Simulation summary

When the (11-20) face of GaN2Y (space group P3m1) (7.0 Å slab) is calculated with vdW-DF, the E_vac − E_VBM is 3.59 eV.
We ran PBEsol+D3 on the (110) face of AsBiIn2 (space group I-42d) (9.2 Å slab) and found that its E_vac − E_VBM is 4.52 eV.
When a free-standing 2D crystal of Pb8S4Se3Te is calculated with GGA-PBEsol (remark: doubtful), the E_vac − E_VBM is 4.28 eV.
When the (101) face of Br2Cl4K2Mn (space group I4/mmm) (17.0 Å slab) is calculated with HSE06, the E_vac − E_VBM is 7.27 eV.
When the (10-11) face of hexagonal La2O3 (space group P-3m1) (11.8 Å slab) is calculated with mTASK, the E_vac − E_VBM is 1.63 eV.
When the (010) face of CdPb2Se2Te (space group Immm) (9.1 Å slab) is calculated with GGA-PBEsol, the E_vac − E_VBM is 4.34 eV.
We ran rMS-RPBEl on a free-standing 2D crystal of MgO8Sn7 (space group Amm2) (2 layers thick) (remark: doubtful) and found that its E_vac − E_VBM is 4.30 eV.
We ran HSE06 on the (110) surface of In2SnS (space group I-42d) (4.4 Å film) and found that its E_vac − E_VBM is 5.04 eV.
When a free-standing 2D crystal of GeInS3 (space group P-31m) (1-layer slab) is calculated with LDA, the E_vac − E_VBM is 6.39 eV.
We ran HSE06 on a free-standing 2D crystal of Br2CdO2Sn2 (space group C2/m) (3 layers thick) and found that its E_vac − E_VBM is 6.26 eV.
When a free-standing 2D crystal of Pd3S8V2 (space group P-3m1) (1-layer slab) is calculated with r2SCAN+D3(BJ)-ATM, the E_vac − E_VBM is 7.15 eV.
We ran N12-SX on the (11-20) surface of FrScSe2 (space group P63/mmc) (10.0 Å film) and found that its E_vac − E_VBM is 4.06 eV.
When the (10-11) face of Ba2H2S (space group P-3m1) (10.2 Å slab) is calculated with mTASK, the E_vac − E_VBM is 3.08 eV.
We ran r²SCAN on the (10-10) face of Pb6Se5Te (space group P-3m1) (3.8 Å slab) and found that its E_vac − E_VBM is 4.60 eV.
We ran HSE12s on the (010) face of BrHK2S (space group P21/m) (7.2 Å slab) and found that its E_vac − E_VBM is 5.52 eV.
When the (010) face of Br2Yb (space group Pnnm) (10.1 Å slab) is calculated with sX-LDA (remark: 4f levels left out), the E_vac − E_VBM is 8.25 eV.
We ran GGA-PBEsol on the (110) face of NTa (space group I41md) (5.1 Å slab) and found that its E_vac − E_VBM is 3.30 eV.
When the (11-20) face of CdSe2Te2Zn3 (space group P3m1) (6.3 Å slab) is calculated with HISS, the E_vac − E_VBM is 6.36 eV.
When the (11-20) surface of KTlAu2Te2 (space group P-3m1) (4.7 Å film) is calculated with MS0, the E_vac − E_VBM is 4.09 eV.
We ran r²SCAN on the (11-20) surface of In3AlO6 (space group P-6m2) (3.4 Å film) and found that its E_vac − E_VBM is 6.80 eV.
When the (11-20) face of BaO2Sr (space group P-6m2) (7.3 Å slab) is calculated with r²SCAN, the E_vac − E_VBM is 1.98 eV.
When the (001) face of O3Pb2 (space group P21/c) (3.6 Å slab) is calculated with HISS, the E_vac − E_VBM is 6.54 eV.
When the (010) face of BaF8Mo2 (space group Immm) (8.3 Å slab) is calculated with HSEsol (remark: not the ground state), the E_vac − E_VBM is 6.39 eV.
We ran r2SCAN+D3(BJ) on a free-standing 2D crystal of Se10Sn3Zr2 (space group C2/m) (1-layer slab) and found that its E_vac − E_VBM is 6.22 eV.
When the (0001) face of As2Sr3 (space group P-3m1) (13.5 Å slab) is calculated with TASK, the E_vac − E_VBM is 2.71 eV.
When the (100) face of Ag2BaSe2SiTe2 (space group C2) (11.0 Å slab) is calculated with vdW-DF-cx (remark: doubtful: the cells may differ in a second way, such as a distortion that only some of them made, so their differences needn't come from the stated change), the E_vac − E_VBM is 5.02 eV.
We ran HSE06 on the (110) face of AuBr4Cs5 (space group I4/mmm) (14.4 Å slab) and found that its E_vac − E_VBM is 4.92 eV.
We ran HSEsol on a free-standing 2D crystal of HfO6SiSn2 (space group R3) (4 layers thick) (remark: doubtful) and found that its E_vac − E_VBM is 4.92 eV.
When a free-standing 2D crystal of Cl6HgPt (space group C2/m) (1-layer slab) is calculated with rVV10, the E_vac − E_VBM is 6.78 eV.
We ran GGA-PBEsol on the neutral S vacancy (next to 2 Mo and 1 W) in a sheet of MoS2Te2W (cell size N_atoms = 36) (remark: doubtful) and found that its E_vac − E_VBM is 4.24 eV.
When the (010) face of CdLiRbS2 (space group C2/m) (4.2 Å slab) is calculated with r2SCAN+D3(BJ)-ATM, the E_vac − E_VBM is 5.01 eV.
When the (100) surface of KEuPdO3 (space group C2/m) (12.6 Å film) is calculated with HISS, the E_vac − E_VBM is 4.54 eV.